First-principles data

The (11-20) face of ordered Ge₀.₇₅Si₀.₂₅ (space group R3m, no. 160) (slab thickness 6.0 Å, H-passivated) was studied in GGA-PBEsol, where its electron affinity equals 3.26 eV.